formula & system & theory & remark & result \\
\hline
non-crystalline In–Ga–Zn oxide with [In]:[Ga]:[Zn] = 2:1:2 & O vacancy (charge +1; the missing O was bonded to 2 In, 1 Ga and 1 Zn; nearest metals Ga at 1.8 Å, Zn at 1.9 Å, In at 2.7 Å, In at 2.7 Å and Zn at 3.3 Å) & HSE06 on r2SCAN geometries & not checked against measurements; a learned potential made the glass; this form is never the stable one in HSE06 & standard deviation of the full EPR spectrum due to In, Ga and H hyperfine splittings 39.8 mT; standard deviation of the full EPR spectrum due to In, Ga and H hyperfine splittings excluding the largest-contributing nucleus 9.7 mT; spin delocalization (participation ratio, fraction of the ~160-atom cell) 0.048 \\
amorphous InGaZnO4 of low density (5.53 g/cm³) & O vacancy (charge +1; the missing O was bonded to 2 Ga and 2 Zn; nearest metals Zn at 1.8 Å, Ga at 2.1 Å, Ga at 2.4 Å, Zn at 2.6 Å and Ga at 3.1 Å) & DFT (r2SCAN) & not checked against measurements; a learned potential made the glass; this form is never the stable one in HSE06 & standard deviation of the full EPR spectrum due to In, Ga and H hyperfine splittings 54.9 mT; standard deviation of the full EPR spectrum due to In, Ga and H hyperfine splittings excluding the largest-contributing nucleus 2.6 mT; spin delocalization (participation ratio, fraction of the ~170-atom cell) 0.042 \\